{"formula": "MgNb2Rh3Sb3", "sg": "Cc", "xc": "DFT-r2SCAN", "niobium 4d occupation number per atom": 4.1, "niobium 4d band centre (filled states only, valence band top at zero) [eV]": -2.32, "rhodium 4d occupation number per atom": 8.4, "rhodium 4d band centre (filled states only, valence band top at zero) [eV]": -2.95, "antimony 5s occupation number per atom": 1.5, "antimony 5s band centre (filled states only, valence band top at zero) [eV]": -9.98}
{"formula": "AlCoCu2O7Sr2", "sg": "Ima2", "xc": "r²SCAN+U", "first-neighbor distance r(Al–O) [Å]": 1.82, "first-neighbor distance r(Co–O) [Å]": 1.84, "first-neighbor distance r(Cu–O) [Å]": 1.95, "first-neighbor distance r(Sr–O) [Å]": 2.42}
{"formula": "NSnSr2", "sg": "Cmcm", "xc": "r²SCAN+rVV10", "absorptive part of the interband relative permittivity at 0.5 eV": 5.4, "absorptive part of the interband relative permittivity at 0.75 eV": 11, "absorptive part of the interband relative permittivity at 1 eV": 8.0, "absorptive part of the interband relative permittivity at 1.25 eV": 5.4, "absorptive part of the interband relative permittivity at 1.5 eV": 6.9, "absorptive part of the interband relative permittivity at 2 eV": 8.1}
{"formula": "GaPSnSr2", "sg": "P2_1/m", "xc": "DFT-HSE06", "calculated smallest valence-to-conduction band separation at the same k-point [eV]": 0.79, "calculated Eg (with SOC) [eV]": 0.18, "calculated minimum direct band gap with spin-orbit coupling [eV]": 0.79}